DFT results

DFT-r2SCAN predicts that C_O in hafnia (HfO2) (Pca21) (O site type: 4 × Hf at mean 2.18 Å, spin polarization 0 μB at q = +4 and 1 μB at q = +3, metastable minimum used for q = +3) (remark: it has rearranged away from the named sites) has an offset ΔQ of the potential energy curve minima for charge states +4 and +3 of 5.81 amu^½ Å and a maximum ionic displacement between the +4 and +3 charge states of 0.30 Å.
DFT-HSE06 predicts that Cd on Ga's site next to a vacancy of Ga in wurtzite GaN (P63mc) (net spin 2 μB at charge +2 and 1 μB at charge +1) (remark: the same atoms are lower as another defect) has an offset ΔQ of the potential energy curve minima for charge states +2 and +1 of 2.06 amu^½ Å and a maximum ionic displacement between the +2 and +1 charge states of 0.21 Å.